Calculated properties

| Formula | Symmetry | Case | Method | Remark | Result |
|---|---|---|---|---|---|
| Ru | P63/mmc | interstitial O | LAK + defect scattering theory | - | Tr(Δρ0)/(3c) (c → 0) 6.64 μΩ cm per at.% |
| HfO2 in the polar orthorhombic Pca2_1 phase | - | (001) film at -2% biaxial strain | DFT (LDA) | not checked against measurements | mean static dielectric constant at fixed strain 19.8; low-frequency dielectric constant along the growth direction at constant strain 20.2; orientationally averaged ε∞ 5.17; long-axis (a) static dielectric constant, strain-clamped 17.8; static dielectric constant along b at fixed strain 21.5; εc at fixed strain (static, polar axis) 20.2 |